First-principles data

According to r²SCAN, the (111) surface of Y2ScAlO in P4/mmm has a γ$_{surf}$ of 1.25 J m⁻².

According to r²SCAN, the (120) surface of ZnAlON in Pmc21 has a γ$_{surf}$ of 1.92 J m⁻².

At the r2SCAN+rVV10 level, a (011)-oriented orthorhombic RbPrZnS$_3$ surface in No. 63 shows a γ$_{surf}$ of 0.56 J m⁻².

At the r²SCAN level, a (100)-oriented cubic TaNb$_6$Al surface in No. 200 shows a γ$_{surf}$ of 2.39 J m⁻².

At the r²SCAN level, a (10$\bar{1}$0)-oriented rhombohedral Ag$_3$Au$_3$Ge$_{10}$P$_{12}$ surface in No. 160 (remark: may be polar) shows a γ$_{surf}$ of 0.84 J m⁻².

At the r²SCAN level, a (110)-oriented tetragonal Hf$_2$Ni$_2$Sn surface in No. 136 (treated as non-magnetic) shows a γ$_{surf}$ of 1.93 J m⁻².

According to GGA-PBEsol, a (001)-oriented monoclinic lithium orthotantalate surface in No. 12 has a γ$_{surf}$ of 0.90 J m⁻².

At the r2SCAN+rVV10 level, a (110)-oriented spinel cadmium indium selenide surface shows a γ$_{surf}$ of 0.59 J m⁻².

At the r²SCAN level, a (10$\bar{1}$0)-oriented Ni3Sn-type ZrNi$_3$ surface (treated as non-magnetic) shows a γ$_{surf}$ of 2.29 J m⁻².

At the r²SCAN level, a (301)-oriented tetragonal Nb$_2$Ni surface in No. 140 (treated as non-magnetic) shows a γ$_{surf}$ of 2.70 J m⁻².

According to r²SCAN, a (10$\bar{1}$1)-oriented trigonal rubidium dimolybdate surface in No. 164 (remark: perhaps lowered by a distortion) has a γ$_{surf}$ of 0.19 J m⁻².

At the r²SCAN level, the (100) surface of Li4Cu2NbVS8 in P-4m2 shows a γ$_{surf}$ of 0.33 J m⁻².